Calculated properties

Within r²SCAN, silicon (Si) [P63/mmc, No. 194] (hexagonal-diamond structure, in shear on (10-10) along [-12-10], other stresses relaxed) is found to have a bond length d of the most stretched Si–Si pair at a shear strain of 17.5% of 2.408 Å, a bond length d of the most stretched Si–Si pair at a shear strain of 21% of 2.413 Å, a bond length d of the most stretched Si–Si pair at a shear strain of 24.5% of 2.416 Å, a bond length d of the most stretched Si–Si pair at a shear strain of 28% of 2.418 Å and a bond length d of the most stretched Si–Si pair at a shear strain of 31.5% of 2.414 Å.